Calculated properties

Crystal	System	Theory	Remark	Nuclear quadrupole interaction constant C_Q(¹¹⁵In) [MHz]	EFG asymmetry parameter η
amorphous InGaZnO₄ quenched at 3 K/ps	In atom (neighbours O at 2.13, 2.24, 2.25, 2.33 and 2.35 Å; H at 1.85 Å; nearest metal Ga at 3.10 Å; 1.85 Å from the defect) at an O vacancy holding one H (charge +1; as H on metal; the missing O was bonded to 3 In; nearest metals In at 1.9 Å, In at 2.2 Å, In at 2.3 Å, Ga at 2.9 Å and Ga at 3.5 Å)	LAK on r²SCAN geometries	such values missed their lab check, which had only other elements; a learned potential made the glass	-228	0.78